DFT results

HSE06 on r2SCAN+rVV10 geometries run on tetragonal (P42/nmc) Hf0.5Zr0.5O2 with La on 6.25% of the cation sites and compensating vacancies on 1.56% of the O sites, clamped to the polar phase's (111) plane at -1% biaxial strain, in its own lowest orientation, one quasi-random Hf15Zr15La2O63 cell (remark: not checked against measurements; the tetragonal cell is distorted, and is tetragonal only on average) finished: computed band gap (counting any defect levels) = 5.66 eV